Simulation summary

PW91 predicts that Co4Al3Fe (space group P4/mmm, No. 123) (+3% biaxial strain in the (100) plane, other dimensions held) has a net magnetization of 0.7 μB per atom.
DFT (r2SCAN) predicts that LiNbO3-type InFeO3 (+2% biaxial strain in the (11-20) plane) (remark: not the ground state) has a net magnetization of 1.0 μB per atom.
DFT (PBEsol) gives PdCo3 (space group Fm-3m, No. 225) a net magnetization of 1.4 μB per atom.
hybrid DFT (HSE06) predicts that KNaVF6 (space group F-43m, No. 216) has a net magnetization of 0.1 μB per atom.
When Co (Im-3m) is measured, the saturation moment per atom is 1.41 μB (bcc). MS2 predicts that Co (space group Im-3m) has a net magnetization of 1.9 μB per atom.
Experiment gives unstrained Mn4N (Pm-3m) a saturation moment per atom of 0.24 μB (net moment per unit cell of Mn4N). DFT (PBEsol) gives tetramanganese nitride (Mn4N) (space group Pm-3m, No. 221) (-1.2% biaxial strain in the (111) plane) a net magnetization of 0.3 μB per atom.
SCAN gives CsCl-type HgMn (space group Pm-3m, No. 221) a net magnetization of 0.0 μB per atom.
DFT (PBE) gives RuRhCo2 (space group Cmmm, No. 65) (+1.6% biaxial strain in the (001) plane) a net magnetization of 0.5 μB per atom.
DFT (LDA) predicts that HfVO4 (space group R-3m, No. 166) has a net magnetization of 0.2 μB per atom.
When Ni3Fe (Pm-3m) is measured, the saturation moment per atom is 1.2 μB (Cu3Au type, ordered, approximate). DFT (PBE) gives awaruite (Ni3Fe) a net magnetization of 1.2 μB per atom.
DFT (PBEsol) gives C15 Be2Ti (at 9 GPa) a net magnetization of 0.3 μB per atom.
DFT (PBE) gives Ta3Mn3Sb2 (space group Pmm2, No. 25) a net magnetization of 0.7 μB per atom.
DFT (PBE) predicts that V3InGa2 (space group Pbcm, No. 57) has a net magnetization of 0.1 μB per atom.
DFT (PBE) gives high-temperature hexagonal cesium copper trichloride (space group P6_3/mmc, No. 194) (at 1.5 GPa) a net magnetization of 0.2 μB per atom.
DFT (LDA) predicts that W4MnFeB4 (space group P4/m, No. 83) has a net magnetization of 0.3 μB per atom.
DFT (PBE) predicts that Nb2MnSi6 (space group C222) (+3% biaxial strain in the (001) plane) has a net magnetization of 0.1 μB per atom.